{"compound": "Ag3CuAl4Te8", "space_group": "P-4, tetragonal", "method": "PET-OMat-S+D3(BJ) (machine-learned potential)", "volume [Å³/atom]": 29}
{"compound": "Ga5AlP4Sb2", "space_group": "Pmm2, orthorhombic", "method": "r²SCAN", "volume [Å³/atom]": 23}
{"compound": "MnFeCoNi", "space_group": "I-4m2, tetragonal", "method": "SevenNet-l3i5 (machine-learned potential)", "ΔEf [eV atom⁻¹]": -0.1}
{"compound": "Zr2HfPdSi4", "space_group": "Pm, monoclinic", "system": "+2.4% uniaxial strain parallel to [100]", "method": "MACE-MPA-0 (machine-learned potential)", "volume [Å³/atom]": 17}
{"compound": "LaLuAl2O6", "space_group": "P-3m1, trigonal", "system": "at 10 gigapascals", "method": "DD-RSH-CAM", "calculated min. direct gap [eV]": 7.124}
{"compound": "Ag2CdSiSSe3", "space_group": "Cm, monoclinic", "method": "M06", "calculated electronic band gap [eV]": 2.1}
{"compound": "LaSb2O4Cl", "space_group": "P4/mmm", "method": "HSE06", "volume [Å³/atom]": 17}
{"compound": "caesium manganese bromide (CsMnBr3)", "space_group": "Pm-3m, cubic", "system": "lattice parameters set to CsMnCl3 values", "method": "PBEsol", "calculated electronic band gap [eV]": 1.7}